DFT results

At the DFT-r2SCAN level, the Be_Ga-Vac_Ga complex in gallium nitride GaN (net spin moment: 3 μB for charge -1, 2 μB for charge -2, metastable defect configuration for charge -2) (remark: the spin is unsure; such values missed their lab check) shows an E_rel (q = -1, from the q = -2 geometry) of 0.37 eV, a Huang–Rhys factor in charge state -1, starting from the geometry of charge state -2 of 8.6, an effective mode energy in charge state -1, one-dimensional -1/-2 configuration coordinate of 32 meV, an E_rel (q = -2, from the q = -1 geometry) of 0.35 eV, a Huang–Rhys factor in charge state -2, starting from the geometry of charge state -1 of 7.6 and an effective mode energy in charge state -2, one-dimensional -1/-2 configuration coordinate of 34 meV.

According to DFT-r2SCAN, the In_Zn-H_i complex in zinc oxide ZnO (net spin moment: 1 μB for charge +1, 0 μB for charge 0, metastable defect configuration for charge 0) (remark: one charge is never the lowest (negative U); the pair isn't bound at some charges; one charge would lose its carrier to a band; such values missed their lab check) has an E_rel (q = +1, from the q = 0 geometry) of 0.54 eV, a Huang–Rhys factor in charge state +1, starting from the geometry of charge state 0 of 48, an effective mode energy in charge state +1, one-dimensional +1/0 configuration coordinate of 7 meV, an effective mode energy in charge state 0, one-dimensional +1/0 configuration coordinate of 19 meV and a 0 K emission peak width (FWHM) for capture of a VBM hole by the 0 charge state of 0.36 eV.